Relaxed structures from a DFT study of AlH(iPr-amd) adsorbed on Al/Cu-terminated θ-CuAl2(101)

They can include metastable forms and reference structures, such as a clean host or a free molecule. Learned potentials proposed many of the starting structures, and made any amorphous part.

A slab (Al65C8Cu32H18N2), relaxed in rev-vdW-DF2 with the first 40 atoms held:
125
Lattice="14.366 0 0 -5.9777 13.0633 0 0 0 25" pbc="T T F"
Al 4.841 0.175 6
Al 9.481 1.808 6
Al -0.245 3.441 6
Al 4.395 5.074 6
Al 9.035 6.707 6
Al -0.691 8.339 6
Al 3.949 9.972 6
Al 8.589 11.605 6
Cu 0.677 1.055 6.348
Cu 5.317 2.688 6.348
Cu 9.958 4.321 6.348
Cu 0.232 5.954 6.348
Cu 4.872 7.587 6.348
Cu 9.512 9.22 6.348
Cu -0.214 10.852 6.348
Cu 4.426 12.485 6.348
Al 12.49 0.901 6.696
Al 2.764 2.534 6.696
Al 7.404 4.167 6.696
Al -2.322 5.8 6.696
Al 2.318 7.433 6.696
Al 6.958 9.066 6.696
Al -2.768 10.699 6.696
Al 1.872 12.332 6.696
Al 7.045 1.556 7.896
Al 11.685 3.189 7.896
Al 1.959 4.822 7.896
Al 6.599 6.455 7.896
Al -3.127 8.088 7.896
Al 1.513 9.721 7.896
Al 6.153 11.353 7.896
Al -3.573 12.986 7.896
Cu 4.492 1.402 8.244
Cu 9.132 3.035 8.244
Cu -0.594 4.668 8.244
Cu 4.046 6.301 8.244
Cu 8.686 7.934 8.244
Cu -1.04 9.567 8.244
Cu 3.6 11.2 8.244
Cu 8.24 12.833 8.244
Al 10.044 0.643 8.578
Al 0.321 2.266 8.601
Al 4.958 3.919 8.57
Al 9.587 5.54 8.587
Al -0.137 7.178 8.585
Al 4.51 8.815 8.581
Al 9.129 10.439 8.583
Al -0.593 12.077 8.586
Al 2.308 7.393 9.75
Al -2.793 10.636 9.739
Al 1.857 12.272 9.748
Al 12.466 0.847 9.766
Al 2.755 2.518 9.76
Al 7.385 4.121 9.753
Al -2.342 5.75 9.759
Al 6.936 9.013 9.771
Cu 8.286 1.723 10.132
Cu -1.458 3.365 10.141
Cu 3.194 5.007 10.135
Cu 7.825 6.626 10.146
Cu -1.899 8.252 10.143
Cu 3.635 0.129 10.203
Cu 2.75 9.885 10.154
Cu 7.378 11.524 10.153
Al 5.747 1.53 10.498
Al 10.358 3.151 10.495
Al 0.642 4.805 10.488
Al 5.272 6.426 10.512
Al 9.915 8.046 10.504
Al 0.212 9.64 10.492
Al 4.826 11.312 10.501
Al -4.901 12.929 10.509
Al 9.969 0.588 11.64
Al 0.253 2.237 11.564
Al 4.895 3.848 11.626
Al 9.499 5.473 11.646
Al 9.067 10.362 11.633
Al -0.626 11.968 11.565
Al -0.217 7.111 11.652
Al 4.435 8.74 11.654
Cu 7.457 0.332 12.006
Cu 12.088 1.978 12.041
Cu 2.381 3.655 12.023
Cu 6.982 5.246 12.036
Cu -2.749 6.868 12.032
Cu 1.909 8.49 12.043
Cu 6.538 10.137 12.044
Cu -3.176 11.735 11.98
Al 7.46 2.862 12.317
Al 11.976 4.466 12.322
Al -2.777 9.361 12.349
Al 1.861 10.999 12.342
Al 6.451 12.631 12.333
Al 2.684 1.221 12.388
Al 2.301 6.102 12.35
Al 6.949 7.745 12.355
H 5.182 0.818 13.652
H -0.187 4.883 14.342
Al 2.668 3.408 14.375
N 2.7 1.355 14.468
H -5.099 12.46 14.456
C 5.076 0.858 14.748
H -1.075 2.604 14.911
H -2.505 12.49 14.932
C 1.389 1.398 14.978
H 13.87 0.371 15.069
H 5.329 1.881 15.074
N 1.014 2.641 15.137
C 0.576 0.164 15.187
H 5.819 0.165 15.168
C 3.674 0.482 15.203
C -0.393 4.595 15.386
H 3.574 4.082 15.502
C -0.319 3.084 15.565
H -1.393 4.969 15.646
H 0.345 5.096 16.034
H -5.243 12.807 16.193
C 3.561 0.665 16.717
H 3.722 1.72 16.987
C -0.578 2.694 17.023
H 2.591 0.346 17.121
H 4.337 0.065 17.213
H -0.568 1.607 17.174
H 12.803 3.069 17.334
H 0.185 3.144 17.677

A slab (Al65C8Cu32H18N2), relaxed in rev-vdW-DF2 with the first 40 atoms held:
125
Lattice="14.366 0 0 -5.9777 13.0633 0 0 0 25" pbc="T T F"
Al 4.841 0.175 6
Al 9.481 1.808 6
Al -0.245 3.441 6
Al 4.395 5.074 6
Al 9.035 6.707 6
Al -0.691 8.339 6
Al 3.949 9.972 6
Al 8.589 11.605 6
Cu 0.677 1.055 6.348
Cu 5.317 2.688 6.348
Cu 9.958 4.321 6.348
Cu 0.232 5.954 6.348
Cu 4.872 7.587 6.348
Cu 9.512 9.22 6.348
Cu -0.214 10.852 6.348
Cu 4.426 12.485 6.348
Al 12.49 0.901 6.696
Al 2.764 2.534 6.696
Al 7.404 4.167 6.696
Al -2.322 5.8 6.696
Al 2.318 7.433 6.696
Al 6.958 9.066 6.696
Al -2.768 10.699 6.696
Al 1.872 12.332 6.696
Al 7.045 1.556 7.896
Al 11.685 3.189 7.896
Al 1.959 4.822 7.896
Al 6.599 6.455 7.896
Al -3.127 8.088 7.896
Al 1.513 9.721 7.896
Al 6.153 11.353 7.896
Al -3.573 12.986 7.896
Cu 4.492 1.402 8.244
Cu 9.132 3.035 8.244
Cu -0.594 4.668 8.244
Cu 4.046 6.301 8.244
Cu 8.686 7.934 8.244
Cu -1.04 9.567 8.244
Cu 3.6 11.2 8.244
Cu 8.24 12.833 8.244
Al 10.023 0.642 8.583
Al 0.309 2.275 8.591
Al 4.953 3.909 8.579
Al 9.585 5.533 8.593
Al -0.134 7.184 8.57
Al 4.505 8.805 8.589
Al 9.142 10.445 8.588
Al -0.58 12.08 8.582
Al 12.466 0.837 9.739
Al -2.346 5.781 9.745
Al 2.301 7.385 9.749
Al 2.751 2.478 9.763
Al 7.379 4.115 9.763
Al 6.936 9.016 9.766
Al -2.777 10.665 9.753
Al 1.852 12.282 9.766
Cu 3.198 4.988 10.137
Cu 7.816 6.632 10.141
Cu -1.902 8.279 10.136
Cu 2.741 9.89 10.14
Cu 7.381 11.521 10.148
Cu 3.639 0.09 10.157
Cu 8.275 1.734 10.155
Cu -1.445 3.382 10.181
Al 5.718 1.519 10.499
Al 10.367 3.157 10.518
Al 0.664 4.772 10.502
Al 5.275 6.425 10.507
Al 9.902 8.081 10.47
Al 0.187 9.699 10.51
Al 4.829 11.308 10.506
Al -4.883 12.929 10.504
Al 9.969 0.569 11.614
Al 0.259 2.192 11.621
Al 4.877 3.853 11.643
Al 9.535 5.501 11.572
Al -0.193 7.095 11.566
Al 4.423 8.739 11.654
Al 9.049 10.385 11.665
Al -0.648 12.01 11.658
Cu 7.434 0.345 12.039
Cu 12.093 1.948 11.976
Cu 2.361 3.606 12.035
Cu 7 5.245 12.034
Cu -2.74 6.921 11.996
Cu 1.897 8.508 12.022
Cu 6.527 10.136 12.04
Cu -3.179 11.759 12.046
Al 7.331 2.836 12.342
Al 2.37 6.128 12.312
Al -2.839 9.358 12.347
Al 1.89 11.019 12.336
Al 2.762 1.206 12.35
Al 12.095 4.519 12.38
Al 6.955 7.745 12.355
Al 6.5 12.633 12.35
H 10.043 3.109 13.747
H -0.207 8.863 14.119
H 0.8 4.33 14.276
Al -2.868 6.637 14.347
N 12.163 4.676 14.459
C 10.124 3.327 14.824
H 12.142 2.617 15.006
H 9.514 4.217 15.047
C -0.997 5.182 14.989
N -1.069 6.479 15.134
C 11.571 3.534 15.246
C 0.196 4.323 15.21
H 0.977 6.977 15.228
C -0.219 8.767 15.216
H 9.697 2.469 15.363
H -0.086 3.279 15.396
H 10.385 6.965 15.442
H -1.188 9.133 15.594
H 0.573 9.418 15.611
C 0.017 7.326 15.651
H 0.84 4.686 16.019
C 11.638 3.815 16.748
H 11.098 4.744 16.988
H -1.698 3.907 17.12
C 0.05 7.221 17.18
H 11.159 2.991 17.296
H 0.206 6.189 17.523
H -0.9 7.581 17.602
H 0.865 7.842 17.578

A slab (Al65C8Cu32H18N2), relaxed in rev-vdW-DF2 with the first 40 atoms held:
125
Lattice="14.366 0 0 -5.9777 13.0633 0 0 0 25" pbc="T T F"
Al 4.841 0.175 6
Al 9.481 1.808 6
Al -0.245 3.441 6
Al 4.395 5.074 6
Al 9.035 6.707 6
Al -0.691 8.339 6
Al 3.949 9.972 6
Al 8.589 11.605 6
Cu 0.677 1.055 6.348
Cu 5.317 2.688 6.348
Cu 9.958 4.321 6.348
Cu 0.232 5.954 6.348
Cu 4.872 7.587 6.348
Cu 9.512 9.22 6.348
Cu -0.214 10.852 6.348
Cu 4.426 12.485 6.348
Al 12.49 0.901 6.696
Al 2.764 2.534 6.696
Al 7.404 4.167 6.696
Al -2.322 5.8 6.696
Al 2.318 7.433 6.696
Al 6.958 9.066 6.696
Al -2.768 10.699 6.696
Al 1.872 12.332 6.696
Al 7.045 1.556 7.896
Al 11.685 3.189 7.896
Al 1.959 4.822 7.896
Al 6.599 6.455 7.896
Al -3.127 8.088 7.896
Al 1.513 9.721 7.896
Al 6.153 11.353 7.896
Al -3.573 12.986 7.896
Cu 4.492 1.402 8.244
Cu 9.132 3.035 8.244
Cu -0.594 4.668 8.244
Cu 4.046 6.301 8.244
Cu 8.686 7.934 8.244
Cu -1.04 9.567 8.244
Cu 3.6 11.2 8.244
Cu 8.24 12.833 8.244
Al 10.038 0.631 8.595
Al 0.299 2.265 8.593
Al 4.95 3.903 8.588
Al 9.604 5.547 8.592
Al -0.136 7.171 8.59
Al 4.502 8.809 8.579
Al 9.142 10.449 8.587
Al -0.572 12.082 8.59
Al 7.385 4.12 9.75
Al 6.938 9.018 9.745
Al 12.465 0.861 9.757
Al 2.727 2.478 9.766
Al -2.329 5.751 9.778
Al 2.307 7.378 9.772
Al -2.794 10.669 9.791
Al 1.867 12.285 9.757
Cu 8.292 1.721 10.14
Cu 3.204 4.99 10.129
Cu -1.892 8.264 10.148
Cu 3.66 0.114 10.177
Cu -1.438 3.363 10.154
Cu 7.835 6.628 10.15
Cu 2.745 9.896 10.15
Cu 7.402 11.546 10.181
Al -4.846 12.978 10.431
Al 5.763 1.528 10.507
Al 10.375 3.161 10.501
Al 0.653 4.815 10.501
Al 5.275 6.428 10.507
Al 9.933 8.045 10.515
Al 0.203 9.673 10.509
Al 4.832 11.339 10.518
Al 0.319 2.251 11.597
Al 4.433 8.743 11.64
Al 9.101 10.369 11.606
Al -0.624 11.989 11.616
Al 10.016 0.574 11.686
Al 4.903 3.859 11.666
Al 9.517 5.481 11.661
Al -0.202 7.113 11.662
Cu 7.478 0.349 12.035
Cu 12.085 1.992 12.029
Cu 2.379 3.62 12.003
Cu 6.984 5.247 12.034
Cu -2.732 6.881 12.046
Cu 1.911 8.505 12.038
Cu 6.539 10.128 11.995
Cu -3.196 11.851 12.088
Al 7.586 2.896 12.307
Al -2.728 9.411 12.34
Al 12.043 4.481 12.365
Al 2.337 6.11 12.356
Al 6.941 7.743 12.355
Al 1.892 11.016 12.354
Al 6.654 12.68 12.35
Al 3.429 1.401 12.499
Al 1.111 0.12 13.245
H 7.984 12.513 13.607
H 5.67 1.118 13.915
N 3.699 1.32 14.437
H -0.556 1.632 14.598
N 1.429 1.159 14.819
C 5.114 1.178 14.873
H 0.723 3.75 14.947
H -0.999 12.074 14.975
H 5.385 3.328 15.138
C 2.667 1.42 15.282
C 0.178 1.7 15.427
H 6.81 2.339 15.513
C 5.714 2.386 15.602
C -0.599 12.907 15.573
H 0.486 12.758 15.68
C 0.241 3.192 15.765
H -0.784 3.577 15.874
H 7.951 12.838 16.234
C 13.975 0.827 16.549
H -1.046 12.852 16.577
C 2.877 1.837 16.715
H 5.47 2.414 16.672
H 0.776 3.405 16.7
H 12.951 1.157 16.782
H 3.146 2.902 16.765
H 3.701 1.27 17.161
H 1.985 1.668 17.319
H 0.196 0.881 17.477

A slab (Al65C8Cu32H18N2), relaxed in rev-vdW-DF2 with the first 40 atoms held:
125
Lattice="14.366 0 0 -5.9777 13.0633 0 0 0 25" pbc="T T F"
Al 4.841 0.175 6
Al 9.481 1.808 6
Al -0.245 3.441 6
Al 4.395 5.074 6
Al 9.035 6.707 6
Al -0.691 8.339 6
Al 3.949 9.972 6
Al 8.589 11.605 6
Cu 0.677 1.055 6.348
Cu 5.317 2.688 6.348
Cu 9.958 4.321 6.348
Cu 0.232 5.954 6.348
Cu 4.872 7.587 6.348
Cu 9.512 9.22 6.348
Cu -0.214 10.852 6.348
Cu 4.426 12.485 6.348
Al 12.49 0.901 6.696
Al 2.764 2.534 6.696
Al 7.404 4.167 6.696
Al -2.322 5.8 6.696
Al 2.318 7.433 6.696
Al 6.958 9.066 6.696
Al -2.768 10.699 6.696
Al 1.872 12.332 6.696
Al 7.045 1.556 7.896
Al 11.685 3.189 7.896
Al 1.959 4.822 7.896
Al 6.599 6.455 7.896
Al -3.127 8.088 7.896
Al 1.513 9.721 7.896
Al 6.153 11.353 7.896
Al -3.573 12.986 7.896
Cu 4.492 1.402 8.244
Cu 9.132 3.035 8.244
Cu -0.594 4.668 8.244
Cu 4.046 6.301 8.244
Cu 8.686 7.934 8.244
Cu -1.04 9.567 8.244
Cu 3.6 11.2 8.244
Cu 8.24 12.833 8.244
Al 10.033 0.643 8.591
Al 0.321 2.279 8.585
Al 4.952 3.913 8.589
Al 9.594 5.536 8.589
Al -0.14 7.176 8.582
Al 4.5 8.812 8.587
Al 9.142 10.445 8.592
Al -0.6 12.062 8.595
Al 12.48 0.862 9.744
Al 2.292 7.383 9.741
Al 1.835 12.293 9.74
Al 2.751 2.481 9.77
Al 7.389 4.119 9.77
Al -2.336 5.74 9.776
Al 6.932 9.021 9.77
Al -2.782 10.648 9.764
Cu 8.273 1.733 10.141
Cu -1.446 3.353 10.147
Cu 3.193 4.994 10.15
Cu 7.842 6.62 10.135
Cu -1.894 8.26 10.146
Cu 3.641 0.089 10.157
Cu 2.753 9.909 10.171
Cu 7.38 11.521 10.158
Al 5.724 1.514 10.517
Al 10.369 3.158 10.504
Al 0.635 4.788 10.514
Al 5.305 6.39 10.506
Al 9.923 8.053 10.512
Al 0.201 9.716 10.531
Al 4.838 11.336 10.451
Al -4.89 12.945 10.514
Al 9.96 0.592 11.633
Al 9.528 5.476 11.65
Al -0.199 7.121 11.642
Al 4.46 8.702 11.569
Al 9.083 10.371 11.646
Al 0.242 2.207 11.656
Al 4.885 3.845 11.651
Al -0.597 11.994 11.688
Cu 7.437 0.345 12.025
Cu 12.077 1.977 12.032
Cu 2.35 3.612 12.038
Cu 7.002 5.24 12.049
Cu -2.727 6.873 12.036
Cu 1.911 8.512 12.004
Cu -3.165 11.769 12.041
Cu 6.522 10.162 12.088
Al 2.776 1.218 12.346
Al 2.313 6.12 12.342
Al 7.054 7.754 12.307
Al 6.538 12.653 12.295
Al 7.408 2.841 12.356
Al 12.047 4.476 12.363
Al -2.742 9.381 12.351
Al 2.202 11.095 12.372
H 3.463 11.028 13.62
Al 5.123 10.811 13.973
H 4.996 7.657 14.491
H 10.486 1.041 14.746
H 12.958 0.625 15.336
N 5.087 9.485 15.372
C 4.991 8.038 15.532
H 2.818 8.031 15.592
H 7.139 7.766 15.736
N 5.187 11.651 15.721
H 9.206 0.432 15.828
C 10.226 0.84 15.799
H 6.176 6.321 16.123
H 3.569 6.496 16.091
C 3.66 7.591 16.146
C 6.213 7.416 16.217
H 10.237 1.802 16.333
C 5.133 10.445 16.306
C 12.655 0.43 16.377
C 5.253 12.928 16.417
H 7.397 12.787 16.817
H 12.714 1.38 16.93
H 3.57 7.884 17.203
H 6.268 7.661 17.287
H 4.971 12.771 17.474
C 5.114 10.253 17.794
H 5.078 9.197 18.068
H 6.008 10.707 18.246
H 4.236 10.757 18.225
